DFT results

| crystal | symmetry | case | functional | remark | reduction of the lattice thermal conductivity at 300 K [%] | added thermal resistivity at 300 K [m K/kW] |
|---|---|---|---|---|---|---|
| 4H-SiC | P63mc | Ca on Si's site, 4H polytype, quasi-cubic (k) Si site, charge -2, no free-carrier scattering, 1e20 defects/cm³, averaged over directions | PBEsol (partly with r2SCAN force constants) + T-matrix and Boltzmann transport | the same calculation in r2SCAN missed its lab check on dopants that give free carriers; the defect's scattering is probably a little low; from a small supercell, whose images affect the defect strongly | 59 | 3.4 |
| IGZO | R3m, no. 160 | Ca$_{\mathrm{In}}$, orientationally averaged, ordered configuration, 1×10²⁰ cm⁻³ defects in the -1 charge state, without scattering by free carriers | PBEsol (partly with r2SCAN force constants) + T-matrix and Boltzmann transport | the same calculation in r2SCAN missed its lab check on dopants that give free carriers; the defect's scattering is probably a little low; the real, disordered material conducts heat much less well; probably a little high, from the phonon mesh | 7.1 | 3.3 |
| alpha-aluminium oxide | R$\bar{3}$c, no. 167 | Au$_{\mathrm{Al}}$, 1E20 defects/cm3 of charge -2, Au relaxes away from the ideal site, no phonon scattering by carriers, direction-averaged | r2SCAN + T-matrix and Boltzmann transport | this method missed its lab check on dopants that give free carriers; the defect's scattering is probably a little low | 38 | 16 |
| 2H-aluminium nitride | - | Y$_{\mathrm{Al}}$, direction-averaged, at a neutral defect density of 1e20 cm^-3 | r2SCAN + T-matrix and Boltzmann transport | this method missed its lab check | 61 | 4.6 |
| gallium monoarsenide | - | Br substitutional on As, defect charge +2, concentration 1e20 cm⁻³, carrier-phonon scattering not included | HSE06 (partly with r2SCAN force constants) + T-matrix and Boltzmann transport | the same calculation in r2SCAN missed its lab check on dopants that give free carriers; the defect's scattering is probably a little low | 45 | 18 |